Calculated properties

Q: What does DFT (PBEsol) give for the (100) surface of Ni5Ge (Cmmm) (10.6 Å film)?
A: The workfunction is 4.98 eV.

Task: estimate the HSE06 hybrid DFT result for a (010) slab of ScMoB<sub>2</sub> (Amm2) (8.1 Å film) (remark: doubtful: it includes the strain energy of another functional's geometry).
Answer: surface energy σ 3.42 J m⁻²

Q: What does DFT (PBEsol) give for a (110) slab of Sc<sub>2</sub>PtPd (Fm-3m) (13.8 Å film)?
A: The mean density of states in a window of roughly ±0.2 eV centred on E<sub>F</sub> is 0.684 states/eV per atom.

Q: What does HSE06 hybrid DFT give for substitutional antimony on the silicon site (SbSi) in LiNi<sub>2</sub>Si (Fm-3m) (1 in 8)?
A: The mean density of states in a window of roughly ±0.4 eV centred on E<sub>F</sub> is 0.397 states/eV per atom.

Q: What does DFT (PBEsol) give for a (010) slab of Pd<sub>3</sub>Au<sub>4</sub> (Immm) (5.9 Å film)?
A: The surface energy σ is 1.64 J m⁻².

Task: estimate the r2SCAN meta-GGA result for a neutral cesium vacancy (VCs) (8-fold site) in Cs<sub>3</sub>CuF<sub>6</sub> (P-1) (30-atom cell, from the pure elements).
Answer: formation energy 5.64 eV

Q: What does mTASK give for W<sub>6</sub>Ag (R-3)?
A: The mean density of states in a window of roughly ±0.2 eV centred on E<sub>F</sub> is 0.475 states/eV per atom.

Task: estimate the r2SCAN meta-GGA result for ordered Hg<sub>0.4</sub>Zn<sub>0.6</sub>Se<sub>0.4</sub>S<sub>0.2</sub>Te<sub>0.4</sub> (Cm).
Answer: E<sub>form</sub> -0.51 eV atom⁻¹

Q: What does rVV10 give for an atomically thin sheet of TaSn<sub>2</sub>S<sub>4</sub>Se<sub>2</sub> (Cm) (2 layers)?
A: The cleavage energy is 0.37 J m⁻².

Q: What does DFT (PBEsol) give for a (110) slab of rock salt tin arsenide (4.0 Å film)?
A: The surface energy σ is 0.48 J m⁻².

Q: What does rVV10 give for an atomically thin sheet of uranyl metaborate (C2/c) (2 layers)?
A: The ionisation energy is 8.17 eV.

Q: What does r2SCAN meta-GGA give for gallium monoxide (Immm)?
A: The mean atomic volume is 13.4 Å^3/atom.

Q: What does DFT (PBEsol) give for a neutral gallium antisite on the scandium site (GaSc) in CaScCu<sub>2</sub>Ga<sub>2</sub> (P-3m1) (36-atom cell, from the pure elements)?
A: The formation energy is 1.49 eV.

Q: What does PET-OMat-S (machine-learned potential) give for ScNaNb<sub>2</sub>O<sub>7</sub> (C2)?
A: The mean atomic volume is 15.2 Å^3/atom.

Q: What does HSE06 hybrid DFT give for a (100) slab of NiAl<sub>2</sub> (about 8 Å thick ({100} on the underlying tetragonal axes), with Ga for the outermost Al)?
A: The calculated energy band gap is 0.00 eV.

Task: estimate the r2SCAN meta-GGA result for a (001) slab of Pd<sub>5</sub>AuAl<sub>6</sub> (P2/m) (6.5 Å film).
Answer: mean density of states in a window of roughly ±0.2 eV centred on E<sub>F</sub> 0.415 states/eV per atom

Task: estimate the DFT (PBEsol) result for a neutral rhodium antisite on the manganese site (RhMn) in Ca<sub>2</sub>MnRh<sub>3</sub> (R-3m) (36-atom cell).
Answer: average nearest-neighbor outward relaxation at the defect site 0.052 angstrom and displacement d<sub>max</sub> of the most displaced host atom 0.063 angstrom

Q: What does HSE06 hybrid DFT give for AlF3 (Pm-3m)?
A: The lattice constant a is 3.601 angstrom.

Q: What does r2SCAN meta-GGA give for a (101) slab of CaLa<sub>4</sub>Au<sub>5</sub> (P4/mmm) (10.8 Å film)?
A: The workfunction is 3.27 eV.

Task: estimate the DFT (PBEsol) result for Ta<sub>3</sub>Pd (Pm-3n).
Answer: E<sub>form</sub> -0.17 eV atom⁻¹

Task: estimate the r2SCAN+SOC result for a neutral aluminum antisite on the hafnium site (AlHf) in Hf<sub>2</sub>AlN MAX phase (32-atom cell).
Answer: mean density of states in a window of roughly ±0.4 eV centred on E<sub>F</sub> 0.318 states/eV per atom

Q: What does DFT (PBEsol) give for a (001) film of Mo2Pd3 (about 10 Å thick ({100} on the underlying cubic axes), with Ni for the outermost Pd)?
A: The mean density of states in a window of roughly ±0.2 eV centred on E<sub>F</sub> is 1.112 states/eV per atom.

Q: What does DFT (PBEsol) give for substitutional gold on the platinum site (AuPt) (12-fold site) in CoPt<sub>2</sub> (P-62m) (1 in 18) (remark: doubtful: the average over energy may be far from the value at the Fermi level itself, and can even change the other way)?
A: The degree of spin polarisation around E<sub>F</sub> is -54.74 %.

Task: estimate the SOGGA result for substitutional lithium on the gold site (LiAu) in Ni<sub>2</sub>AuSn<sub>4</sub> (R-3m) (1 in 4) (remark: doubtful: it includes the strain energy of another functional's geometry).
Answer: ΔE<sub>sub</sub> 0.18 eV

Task: estimate the r2SCAN meta-GGA result for the (11-20) surface of CsRbZn2P2 (P-3m1) (10.2 Å film).
Answer: calculated minimum direct energy gap 1.558 eV

Q: What does rev-vdW-DF2 give for a (010) slab of RbHg<sub>2</sub>InTe<sub>4</sub> (I222) (13.2 Å film)?
A: The ionisation energy is 5.45 eV.

Q: What does SCAN give for a neutral oxygen vacancy (VO) (5-fold site) in KLiMgO<sub>2</sub> (C2/m) (30-atom cell, from the pure elements) (remark: doubtful: it includes the strain energy of another functional's geometry)?
A: The formation energy is 7.02 eV.

Task: estimate the r2SCAN+SOC result for Fe substituting for Ru (next to 1 Co, 4 Ru, 8 Si and 1 W) in WRu3CoSi5 (P4mm) (1 in 12).
Answer: mean density of states in a window of roughly ±0.4 eV centred on E<sub>F</sub> 0.446 states/eV per atom

Task: estimate the r2SCAN+D3(BJ) result for an atomically thin sheet of ordered WS<sub>0.5</sub>Te<sub>1.5</sub> (Pm) (1 layer).
Answer: mean density of states in a window of roughly ±0.2 eV centred on E<sub>F</sub> 0.192 states/eV per atom

Q: What does HSE03 give for a neutral Sn vacancy (site 1 of 5) in AuCu5Sn5Bi (P1) (24-atom cell)?
A: The mean density of states in a window of roughly ±0.4 eV centred on E<sub>F</sub> is 0.330 states/eV per atom.

Task: estimate the SevenNet-l3i5 (machine-learned potential) result for Mg<sub>4</sub>TeS<sub>3</sub>O<sub>16</sub> (P-43m).
Answer: mean atomic volume 21.8 Å^3/atom

Q: What does DFT (PBEsol) give for a (100) slab of Mg<sub>2</sub>B (C2/m) (10.8 Å film)?
A: The mean density of states in a window of roughly ±0.2 eV centred on E<sub>F</sub> is 0.304 states/eV per atom.